Computed values

Formula	Symmetry	System	Method	Remark	Result
SeF6	Im-3m	at 6 GPa	vdW-DF	doubtful	orientationally averaged effective hole mass (harmonic average) 4.746 m0
Rb3KI4	Cmmm	-	r²SCAN	-	orientationally averaged effective hole mass (harmonic average) 1.185 m0; modulus of rigidity (Hill average) 5.75 GPa; VRH-averaged elastic modulus E 14.75 GPa; Poisson's ratio νH in the Hill approximation 0.283; speed of sound (longitudinal, polycrystalline) 2.368 km/s
C5H5N3O	P-1	-	rVV10	doubtful	orientationally averaged effective hole mass (harmonic average) 2.224 m0
C26H26S2	P-1	at p = 2 GPa	mTASK	doubtful	orientationally averaged effective hole mass (harmonic average) 1.499 m0
V2Ag2MgBaO8	P-3	-	GGA-PBEsol	doubtful	orientationally averaged effective hole mass (harmonic average) 2.157 m0
SiCl4	I-43m	-	TASK	-	orientationally averaged effective hole mass (harmonic average) 3.271 m0; optical transition energy (median) 12.82 eV
Hg3BeTe3S	R3m	-	GGA-PBEsol	-	orientationally averaged effective hole mass (harmonic average) 0.114 m0
Ga2BaGeO6	R-3	-	HSE	doubtful	orientationally averaged effective hole mass (harmonic average) 1.607 m0